First-principles data

| compound | space group | system | theory | remark | result |
|---|---|---|---|---|---|
| zinc blende Si₀.₅Ge₀.₅ | F4̄3m | chromium at the silicon position, ordered alloy, total magnetic moment 2 μB for q = 0 and 3 μB for q = -1 | HISS | may be a broken-symmetry spin state; such values missed their lab check | vertical photoluminescence energy for electron capture at charge 0 0.46 eV; Franck-Condon photoionization energy for electron release from charge -1 0.73 eV; classical (Franck-Condon) emission energy for radiative hole capture at charge -1 0.62 eV; optical ionization energy (vertical) for hole detrapping from charge 0 0.89 eV |
| baddeleyite-type HfO₂ | - | complex formed by niobium at the hafnium position and the oxygen vacancy, O site surrounded by 3 Hf atoms averaging 2.08 Å away, m_tot(q = +2) = 1 μB, m_tot(q = +1) = 0 μB | r²SCAN | such energies were too low in their lab check | vertical photoluminescence energy for electron capture at charge +2 0.91 eV; Franck-Condon photoionization energy for electron release from charge +1 2.75 eV |
| α-Al2O3 | R-3c | vacancy of O, net spin 0 μB at charge +2 and 1 μB at charge +1 | r²SCAN | such energies were too low in their lab check | vertical photoluminescence energy for electron capture at charge +2 2.99 eV; Franck-Condon photoionization energy for electron release from charge +1 6.05 eV; classical (Franck-Condon) emission energy for radiative hole capture at charge +1 1.10 eV; optical ionization energy (vertical) for hole detrapping from charge +2 4.16 eV |
| Si | - | zinc in an interstitial position, N↑ − N↓ equivalent to 0 μB at q = +2 and 1 μB at q = +1 | DD-r2SCAN | such values missed their lab check | vertical photoluminescence energy for electron capture at charge +2 0.88 eV; Franck-Condon photoionization energy for electron release from charge +1 0.90 eV; classical (Franck-Condon) emission energy for radiative hole capture at charge +1 0.24 eV; optical ionization energy (vertical) for hole detrapping from charge +2 0.27 eV |
| β-Si₃N₄ | - | rhodium in an interstitial position, N↑ − N↓ equivalent to 1 μB at q = -2 and 0 μB at q = -3 | HSE06 | one charge is never the lowest (negative U); the same atoms are lower as another defect; such energies were too low in their lab check | vertical photoluminescence energy for electron capture at charge -2 0.18 eV; Franck-Condon photoionization energy for electron release from charge -3 2.31 eV; classical (Franck-Condon) emission energy for radiative hole capture at charge -3 3.46 eV; optical ionization energy (vertical) for hole detrapping from charge -2 5.58 eV |
| quartz (SiO₂) | P3₂21 | silver in an interstitial position, N↑ − N↓ equivalent to 0 μB at q = +1 and 1 μB at q = 0 | HISS | one charge is never the lowest (negative U); such values missed their lab check | vertical photoluminescence energy for electron capture at charge +1 0.50 eV; Franck-Condon photoionization energy for electron release from charge 0 4.41 eV; classical (Franck-Condon) emission energy for radiative hole capture at charge 0 4.57 eV; optical ionization energy (vertical) for hole detrapping from charge +1 8.48 eV |
| 4H-SiC | P6₃mc | mercury at the silicon position, h configuration on the Si sublattice, M(q = 0) = 2 μ_B, M(q = -1) = 1 μ_B | DD-r2SCAN | such values missed their lab check | vertical photoluminescence energy for electron capture at charge 0 1.97 eV; Franck-Condon photoionization energy for electron release from charge -1 2.56 eV; classical (Franck-Condon) emission energy for radiative hole capture at charge -1 0.94 eV; optical ionization energy (vertical) for hole detrapping from charge 0 1.54 eV |
| beta-Ga₂O₃ | C2/m | gallium vacancy, Ga site surrounded by 4 O atoms averaging 1.84 Å away, m_tot(q = +1) = 2 μB, m_tot(q = 0) = 1 μB | r²SCAN | the same atoms are lower as another defect; one charge is never the lowest (negative U); the spin is unsure; such energies were too low in their lab check | vertical photoluminescence energy for electron capture at charge +1 1.18 eV |
| monoclinic InGaZnO₄ | P2/m | gold at the gallium position, cation-ordered structure, total magnetic moment 1 μB for q = +1 and 0 μB for q = 0 | HSE06 | such energies were too low in their lab check | vertical photoluminescence energy for electron capture at charge +1 1.44 eV; optical ionization energy (vertical) for hole detrapping from charge +1 1.58 eV |
| GaAs | - | platinum at the gallium position, N↑ − N↓ equivalent to 2 μB at q = +1 and 3 μB at q = 0 | r²SCAN | the spin is unsure; such energies were too low in their lab check | vertical photoluminescence energy for electron capture at charge +1 0.73 eV; Franck-Condon photoionization energy for electron release from charge 0 0.87 eV; classical (Franck-Condon) emission energy for radiative hole capture at charge 0 0.08 eV; optical ionization energy (vertical) for hole detrapping from charge +1 0.23 eV |
| wurtzite GaN | P63mc | interstitial Ga, net spin 1 μB at charge +2 and 0 μB at charge +1 | HSE06 | such energies were too low in their lab check | vertical photoluminescence energy for electron capture at charge +2 0.25 eV; Franck-Condon photoionization energy for electron release from charge +1 2.17 eV; classical (Franck-Condon) emission energy for radiative hole capture at charge +1 1.04 eV; optical ionization energy (vertical) for hole detrapping from charge +2 2.96 eV |
| tetragonal HfSiO₄ | I4₁/amd | oxygen vacancy, N↑ − N↓ equivalent to 0 μB at q = +2 and 1 μB at q = +1 | HSE06 | one charge is never the lowest (negative U); such energies were too low in their lab check | vertical photoluminescence energy for electron capture at charge +2 1.46 eV; Franck-Condon photoionization energy for electron release from charge +1 6.30 eV; classical (Franck-Condon) emission energy for radiative hole capture at charge +1 0.95 eV; optical ionization energy (vertical) for hole detrapping from charge +2 5.79 eV |
| monoclinic ZrO₂ | P2₁/c | osmium at the zirconium position, N↑ − N↓ equivalent to 3 μB at q = +1 and 2 μB at q = 0 | HSE06 | the host also self-traps holes; such energies were too low in their lab check | classical (Franck-Condon) emission energy for radiative hole capture at charge 0 1.92 eV; optical ionization energy (vertical) for hole detrapping from charge +1 3.61 eV |
| InP | - | iridium at the indium position, N↑ − N↓ equivalent to 0 μB at q = +2 and 1 μB at q = +1 | r²SCAN | such energies were too low in their lab check | vertical photoluminescence energy for electron capture at charge +2 0.69 eV; Franck-Condon photoionization energy for electron release from charge +1 0.98 eV; optical ionization energy (vertical) for hole detrapping from charge +2 0.34 eV |
| monoclinic ordered Hf₀.₅Zr₀.₅O₂ | Pc | gallium at the hafnium position, N↑ − N↓ equivalent to 1 μB at q = -2 and 0 μB at q = -3 | HISS | one charge is never the lowest (negative U); the same atoms are lower as another defect; the host also self-traps holes; such values missed their lab check | classical (Franck-Condon) emission energy for radiative hole capture at charge -3 4.39 eV |
| sinoite (Si₂N₂O) | - | zinc at the silicon position, N↑ − N↓ equivalent to 1 μB at q = -1 and 0 μB at q = -2 | r²SCAN | such energies were too low in their lab check | vertical photoluminescence energy for electron capture at charge -1 3.62 eV; Franck-Condon photoionization energy for electron release from charge -2 4.66 eV; classical (Franck-Condon) emission energy for radiative hole capture at charge -2 0.97 eV; optical ionization energy (vertical) for hole detrapping from charge -1 2.01 eV |